Simulation summary

Q: What does r²SCAN+U shifted to the HSE06 gap give for Y2CoAlO6 in P21/c?
A: The refractive index at long wavelengths is 2.07, the electronic permittivity is 4.30, the refractive index at 589 nm is 2.12, the birefringence at long wavelengths is 0.027, the birefringence at 589 nm is 0.030 and the Abbe number is 30.

Task: estimate the r²SCAN+U+rVV10 shifted to the HSE06 gap result for CoHfBr6 in P-31c.
Answer: refractive index at long wavelengths 2.05, electronic permittivity 4.19, refractive index at 589 nm 2.12, birefringence at long wavelengths 0.048, birefringence at 589 nm 0.058 and Abbe number 19

Task: estimate the r²SCAN+rVV10 shifted to the HSE06 gap result for YAgCdCl6 in P-31c.
Answer: refractive index at long wavelengths 1.85, electronic permittivity 3.42, refractive index at 589 nm 1.89, birefringence at long wavelengths 0.019, birefringence at 589 nm 0.019 and Abbe number 33

Q: What does r²SCAN+U shifted to the HSE06 gap give for GaVO3 in P21/m?
A: The refractive index at long wavelengths is 1.96, the electronic permittivity is 3.85, the refractive index at 589 nm is 2.00, the birefringence at long wavelengths is 0.068, the birefringence at 589 nm is 0.077 and the Abbe number is 31.

Task: estimate the r²SCAN shifted to the HSE06 gap result for CsCe(SeO4)2 in P-3.
Answer: refractive index at long wavelengths 1.56, electronic permittivity 2.45, refractive index at 589 nm 1.58, birefringence at long wavelengths 0.025, birefringence at 589 nm 0.026 and Abbe number 70

Task: estimate the r²SCAN shifted to the HSE06 gap result for CsNa2BN2 in I4/mmm.
Answer: refractive index at long wavelengths 1.87, electronic permittivity 3.49, refractive index at 589 nm 1.92, birefringence at long wavelengths 0.144, birefringence at 589 nm 0.155 and Abbe number 26

Q: What does r²SCAN shifted to the HSE06 gap give for LiSiB in F-43m?
A: The refractive index at long wavelengths is 3.16, the electronic permittivity is 9.97, the refractive index at 589 nm is 3.41, the onset of direct absorption at 1 per μm is 3.13 eV, the theoretical onset above band gap is 2.45 eV and the onset of direct absorption at 10 per μm is 3.30 eV.

Q: What does r²SCAN shifted to the HSE06 gap give for HgBeS2 in Pna21?
A: The refractive index at long wavelengths is 2.52, the electronic permittivity is 6.34, the refractive index at 589 nm is 2.69, the birefringence at long wavelengths is 0.114, the birefringence at 589 nm is 0.155 and the onset of direct absorption at 1 per μm is 2.64 eV.

Q: What does r²SCAN+U shifted to the HSE06 gap give for Zn2Mn2Nb2O9 in P-3c1?
A: The refractive index at long wavelengths is 2.17, the electronic permittivity is 4.70, the refractive index at 589 nm is 2.24, the birefringence at long wavelengths is 0.123, the birefringence at 589 nm is 0.141 and the Abbe number is 21.

Task: estimate the r²SCAN shifted to the HSE06 gap + SOC result for Rb3Al2Bi3 in Cmcm.
Answer: refractive index at long wavelengths 3.23, electronic permittivity 10.4, refractive index at 589 nm 3.26, birefringence at long wavelengths 0.931, birefringence at 589 nm 0.266 and onset of direct absorption at 1 per μm 0.84 eV

Task: estimate the r²SCAN shifted to the HSE06 gap result for CuNpF6 in P-1.
Answer: refractive index at long wavelengths 1.59, electronic permittivity 2.53, refractive index at 589 nm 1.62, birefringence at long wavelengths 0.060, birefringence at 589 nm 0.084 and Abbe number 21

Q: What does r²SCAN+rVV10 shifted to the HSE06 gap give for C24H42As2Br2Pd in P-1?
A: The refractive index at long wavelengths is 1.80, the electronic permittivity is 3.23, the refractive index at 589 nm is 1.85, the birefringence at long wavelengths is 0.135, the birefringence at 589 nm is 0.175 and the Abbe number is 18.

Q: What does r²SCAN+rVV10 shifted to the HSE06 gap give for Cs2Gd2TeS3 in P3m1?
A: The refractive index at long wavelengths is 2.34, the electronic permittivity is 5.46, the refractive index at 589 nm is 2.57, the birefringence at long wavelengths is 0.094, the birefringence at 589 nm is 0.229 and the onset of direct absorption at 1 per μm is 2.41 eV.

Task: estimate the r²SCAN+U shifted to the HSE06 gap result for Cs3FeO4 in Imm2.
Answer: refractive index at long wavelengths 1.84, electronic permittivity 3.40, refractive index at 589 nm 1.92, birefringence at long wavelengths 0.096, birefringence at 589 nm 0.158 and onset of direct absorption at 1 per μm 2.32 eV

Task: estimate the r²SCAN shifted to the HSE06 gap result for RbKZnPb in Amm2.
Answer: refractive index at long wavelengths 3.42, electronic permittivity 11.7, refractive index at 589 nm 4.05, birefringence at long wavelengths 0.722, birefringence at 589 nm 2.474 and onset of direct absorption at 1 per μm 0.80 eV

Task: estimate the r²SCAN+U shifted to the HSE06 gap result for Li2ZnCoF6 in R3.
Answer: refractive index at long wavelengths 1.48, electronic permittivity 2.20, refractive index at 589 nm 1.49, birefringence at long wavelengths 0.007, birefringence at 589 nm 0.007 and Abbe number 82

Q: What does r²SCAN+rVV10 shifted to the HSE06 gap give for K3Sc3ZrSe8 in R-3m?
A: The refractive index at long wavelengths is 2.50, the electronic permittivity is 6.25, the refractive index at 589 nm is 2.87, the birefringence at long wavelengths is 0.274, the birefringence at 589 nm is 0.553 and the onset of direct absorption at 1 per μm is 2.05 eV.

Task: estimate the r²SCAN+rVV10 shifted to the HSE06 gap result for C13H10N2O6 in P-1.
Answer: refractive index at long wavelengths 1.83, electronic permittivity 3.35, refractive index at 589 nm 1.91, birefringence at long wavelengths 0.549, birefringence at 589 nm 0.679 and Abbe number 12

Task: estimate the r²SCAN shifted to the HSE06 gap result for Cs2Rb2PtO4 in C2/m.
Answer: refractive index at long wavelengths 2.03, electronic permittivity 4.13, refractive index at 589 nm 2.05, birefringence at long wavelengths 0.372, birefringence at 589 nm 0.589 and onset of direct absorption at 1 per μm 1.48 eV